Computed values

Task: estimate the MACE-MPA-0 (machine-learned potential) result for tetragonal ordered Hf0.5Zr0.5SiO4 [I-4m2, no. 119].
Answer: bulk elastic modulus 207 GPa

Q: What does GGA-PBEsol give for monoclinic PdHgO2 [P2_1/c, no. 14]?
A: The ΔHf is -0.46 eV/atom.

Task: estimate the GGA-PBE result for a sheet of ordered WS0.5Se1.5 (remark: doubtful).
Answer: electron affinity 3.34 eV

Task: estimate the GGA-PBEsol result for orthorhombic ordered Sn0.25Ge0.25Si0.5O2 [Imm2, no. 44] ((100) biaxial strain, ε = +2.4%).
Answer: lattice parameter along the a axis 6.121 angstrom, lattice constant b 6.472 angstrom, c 5.899 angstrom, mass per unit volume 5.336 g cm⁻³, average nearest-neighbor distance ⟨dNN⟩ 1.832 angstrom and smallest first-neighbour distance of germanium 1.879 angstrom